DFT results

orthorhombic La3GaO6 in Cmc21, #36, magnesium substitutional on lanthanum (Mg_La), crystallographic site 8b, atomic coordinates (0.19, 0.39, 0.04)
functional: hybrid DFT (HSE06)
remark: further charges may be stable
(1+/1-) thermodynamic transition level above the valence band edge: 1.53 eV
(1+/1-) thermodynamic transition level below the conduction band edge: 3.95 eV

monoclinic MgZn2Se3 in Cc, #9, lithium substitutional on magnesium (Li_Mg), growth conditions giving the lowest defect formation energy
functional: r2SCAN with HSE06 band edges
remark: further charges may be stable
energy of defect formation with the Fermi level at the gap centre: 0.04 eV

ZnTe, Ar_i migration, neutral
functional: RPA+ on HSE06's orbitals
remark: this method missed its lab check
Em (3D): 0.97 eV

tetragonal AgHg2GaS4 in I-42m, #121, vacant sulfur site (Va_S)
functional: hybrid DFT (HSE06)
remark: further charges may be stable
(2+/0) thermodynamic transition level above the valence band edge: 0.94 eV
(2+/0) thermodynamic transition level below the conduction band edge: 0.25 eV